{"formula": "cubic Y2O3", "sg": "Ia-3", "case": "manganese dopant on an yttrium site, charge +1, spin 3/2, on the Y site with 6 O at a mean 2.28 Å, about S6 symmetry, nucleus: Mn with 6 O at 1.99 to 2.00 Å, part of the defect and with the most spin", "xc": "DD-PBE0 on HSE06 geometries", "remark": "transition-metal guests' couplings missed their lab check; the orbital term is left out, and may be large", "isotropic part of the manganese-55 hyperfine interaction [MHz]": -124, "dipolar part T of the ⁵⁵Mn hyperfine interaction (A∥ = a_iso + 2T) [MHz]": 6.90}
{"formula": "reaction Si(OH)3-OTi(OH)3 + H3PO4 (aqueous Si–O cleavage, Ti silicate cluster model)", "case": "with 3 extra explicit water molecules and 1 M etchant, via an associative route", "xc": "LC-ωPBE-D3(BJ)/SMD//B3LYP-D4", "remark": "this method missed its lab check; the metal has fewer neighbors than in many solids, so may react far more easily than its film; the metal may hold too few waters; forms with a further bridge, which can be much lower, were left out", "Gibbs energy of activation at 25 °C taken as the largest increase from the reactants or any preceding minimum [kJ/mol]": 54.3, "log₁₀(k_TST/s⁻¹) per bond (25 °C, [etchant] = 1 M)": 3.3}
{"formula": "titanium disilicide (TiSi2)", "sg": "No. 70", "case": "random substitution of titanium by chromium, 2.9 defects per 100 lattice sites, i.e. 9% of the Ti sublattice", "xc": "DFT (PBEsol)", "N(E_F) [states/(eV atom)]": 0.32}
{"formula": "monolayer of MoS2, then modified (added O: 11.5 per nm²)", "case": "recoil ejection of SO2 from the surface, kick along the outward normal to the group SO2 as a whole, which has 2 S-O bonds to the surface and whose S lies 3.55 Å below the highest atom, 1.40 nm² cell at 0 K, one trajectory after a recoil of 2.747 eV, the departing fragment being the kicked atoms with any ligands that hung on them, less any that have broken away", "xc": "r2SCAN molecular dynamics", "remark": "may be off, as the trajectory didn't conserve energy well", "m_sph of the departing fragment at t = 377.03 fs [μ_B]": 0.00}
{"formula": "reaction Rh(hfac)(CO)2* → Rh(CO)2* + hfac* on Rh(111) precovered with 7.6 O per nm²", "case": "1.57 nm² cell, hfac: hexafluoroacetylacetonate", "xc": "RPBE//rev-vdW-DF2", "remark": "the layer rearranges into a higher form than its reference, and a lower one may exist; the layer has a lower arrangement that the search missed; the barrier may be too high, as the path starts above the reactants' lowest state; the search may have missed a lower arrangement of the layer; the reactant is unbound in this method, so this means little", "activation energy (E_a) relative to the adsorbed reactant state [eV]": 3.03}
{"formula": "YAG (yttrium aluminum garnet)", "case": "Fe_Al defect, Wyckoff position 24d, coordinated by 4 O at an average distance of 1.77 Å", "xc": "r2SCAN meta-GGA", "distance between Fe and its nearest neighbor O in the 0 charge state [Å]": 1.87, "Fe displacement from the ideal lattice site, charge state 0 [Å]": 0.01, "distance between Fe and its nearest neighbor O in the -1 charge state [Å]": 1.95, "Fe displacement from the ideal lattice site, charge state -1 [Å]": 0.00, "distance between Fe and its nearest neighbor O in the -2 charge state [Å]": 1.99, "Fe displacement from the ideal lattice site, charge state -2 [Å]": 0.00}
{"formula": "gas-phase dissociative electron attachment e⁻ + C5Me5H → C5Me5⁻ + H", "case": "parent molecule: pentamethylcyclopentadiene", "xc": "CCSD(T)//ωB97X-D3(BJ)", "remark": "not checked against measurements", "0 K thermochemical limit for the reaction [eV]": 2.06}
{"formula": "TaIr", "sg": "Pmma", "case": "(111) top surface, current in that plane and perpendicular to [01-1], single crystal with fully diffuse surfaces", "xc": "PBEsol + a Boltzmann size-effect model", "remark": "not checked against measurements; its bulk resistivity comes from a calculation that missed its lab check; the lattice has imaginary phonons at 295 K in one or more functionals", "electrical resistivity as a 5 nm thin film at 295 K [μΩ-cm]": 55.1, "electrical resistivity as a 10 nm thin film at 295 K [μΩ-cm]": 49.6, "electrical resistivity as a 20 nm thin film at 295 K [μΩ-cm]": 46.9}
{"formula": "gaseous Mo(C4H6)(CO)2", "case": "name: (butadiene)dicarbonylmolybdenum", "xc": "binary-encounter-Bethe (BEB) theory on G0W0 levels//ωB97X-D3(BJ)", "remark": "not checked against measurements", "total ionization cross section at an incident electron energy of 50 eV [Å²]": 22.4, "total ionization cross section at an incident electron energy of 70 eV [Å²]": 23.7, "total ionization cross section at an incident electron energy of 100 eV [Å²]": 23.1, "total ionization cross section at an incident electron energy of 200 eV [Å²]": 18.5, "total ionization cross section at an incident electron energy of 500 eV [Å²]": 11.0, "total ionization cross section at an incident electron energy of 1000 eV [Å²]": 6.68}
{"formula": "non-crystalline Si2N2O", "case": "reaction Si-N + CH3OH → Si-OCH3 + H-N of one molecule with one Si-N bond, at one 1.72 Å bond picked for a low transition state, with the attacked Si bonded to 1 O and 3 N, and the leaving N to 3 Si at angles of 87° and 122° to the bond, in the product", "xc": "r2SCAN+rVV10", "remark": "a learned potential made the glass; the attacked bond doesn't fully break", "interatomic distance from the attacked Si center to the leaving-group N [Å]": 1.86, "d(Si–O) between the attacked atom and the O from the molecule [Å]": 1.71, "distance between the O of the molecule and the transferred H [Å]": 2.21, "N(leaving)–H(transferred) distance [Å]": 1.03}
{"formula": "gaseous AlMe(OiPr)", "case": "name: isopropoxo(methyl)aluminium", "xc": "G0W0@ωB97X-D3(BJ)//ωB97X-D3(BJ)", "remark": "not checked against measurements", "binding energy of occupied level 1 counted down from the HOMO, degenerate levels counted once [eV]": 7.5, "binding energy of occupied level 2 counted down from the HOMO, degenerate levels counted once [eV]": 10.4, "binding energy of occupied level 3 counted down from the HOMO, degenerate levels counted once [eV]": 10.6, "binding energy of occupied level 4 counted down from the HOMO, degenerate levels counted once [eV]": 10.8, "binding energy of occupied level 5 counted down from the HOMO, degenerate levels counted once [eV]": 11.1, "binding energy of occupied level 6 counted down from the HOMO, degenerate levels counted once [eV]": 11.8}
{"formula": "2×1-reconstructed 3C-SiC(001) surface, otherwise fully H-terminated", "case": "reaction H(g) + F* → HF(g) (abstraction by a radical) at a surface Si atom, adjacent Si-H group, surface supercell of 1.52 nm²", "xc": "r2SCAN+rVV10", "remark": "not checked against measurements", "energy of the separated products relative to the separated reactants [eV]": 0.31}